Simulation summary

MgN$_4$Zr$_3$ (I4/mmm, No. 139) by DFT (r2SCAN) -> net moment 0.00 μB/atom
MgSeTeZn (R3m, No. 160) by HSE06+D3 -> net moment 0.00 μB/atom
Ca$_2$O$_4$Sn (Cmce, No. 64) by hybrid DFT (HSE06) -> net moment 0.00 μB/atom
AlI$_3$O$_9$ (P6$_3$, No. 173) by hybrid DFT (HSE06) -> net moment 0.00 μB/atom
Be$_2$CdSe$_3$ (Cc, No. 9) by hybrid DFT (HSE06) -> net moment 0.00 μB/atom
NbW2 (Fmmm) by DFT (r2SCAN) -> net moment 0.00 μB/atom
BaFeN$_2$ (Cmce, No. 64) by DFT (r2SCAN) -> net moment 0.00 μB/atom
LiMgO$_4$V (Cmcm, No. 63) by r2SCAN+rVV10 -> net moment 0.00 μB/atom
ordered ZnTe$_{0.25}$Se$_{0.75}$ (Pmn2$_1$, No. 31) by r2SCAN+rVV10 -> net moment 0.00 μB/atom
stannite-type CdCu$_2$GeTe$_4$ by hybrid DFT (HSE06) -> net moment 0.00 μB/atom
La2PI2 (P-3m1) by rev-vdW-DF2 -> net moment 0.00 μB/atom
KHo2CuSe4 (Cmcm) by DFT (r2SCAN) (remark: 4f moments left out) -> net moment 0.00 μB/atom
Li4SrAl (P6/mmm) by DFT (r2SCAN) -> net moment 0.00 μB/atom
CCe$_3$In (Pm$\bar{3}$m, No. 221) by r2SCAN+rVV10 -> net moment 0.50 μB/atom
Zr4NiZn (P4/mmm) by DFT (r2SCAN) -> net moment 0.00 μB/atom
BaCu$_2$Se$_2$ (I4/mmm, No. 139) by DFT (r2SCAN) -> net moment 0.00 μB/atom
Cu$_6$Ho$_3$Sn$_5$ (Immm, No. 71) by DFT (r2SCAN) (remark: 4f moments left out) -> net moment 0.00 μB/atom
B2 BrCs by DFT (r2SCAN) -> net moment 0.00 μB/atom
GeMn$_3$N (I4/mcm, No. 140) by DFT (r2SCAN) -> net moment 0.65 μB/atom; vs measured: saturation moment per atom = 0.158 μB (T4 tetragonal, approximate, extrapolated to 0 K and infinite field)
CrCuS$_4$Sn (P4$_1$22, No. 91) by DFT (r2SCAN) -> net moment 0.00 μB/atom
Rb$_2$S$_7$Sb$_4$ (P$\bar{1}$, No. 2) by HSE06+D3 -> net moment 0.00 μB/atom
AgO$_4$Se (C2/c, No. 15) by DFT (r2SCAN) -> net moment 0.17 μB/atom
CoGa$_2$Hf (I4mm, No. 107) by DFT (r2SCAN) -> net moment 0.00 μB/atom
Ba$_3$CaPd (Cm, No. 8) by BEEF-vdW -> net moment 0.00 μB/atom
scheelite-type BaO$_4$W by r2SCAN0 -> net moment 0.00 μB/atom
Ba$_2$GeO$_4$ (Pnma, No. 62) by r2SCAN0 -> net moment 0.00 μB/atom
KLiO (Cmce, No. 64) by DFT (r2SCAN) -> net moment 0.00 μB/atom
HfSe$_3$ (P2$_1$/m, No. 11) by rev-vdW-DF2 -> net moment 0.00 μB/atom
Sr2Ga3Al (P-6m2) by DFT (r2SCAN) -> net moment 0.00 μB/atom
GdNi$_3$ (R$\bar{3}$m, No. 166) by DFT (r2SCAN) -> net moment 1.64 μB/atom; vs measured: saturation moment per atom = 1.64 μB
NY$_2$ (R$\bar{3}$m, No. 166) by DFT (r2SCAN) -> net moment 0.00 μB/atom
Ga$_2$Pd (Fm$\bar{3}$m, No. 225) by DFT (r2SCAN) -> net moment 0.00 μB/atom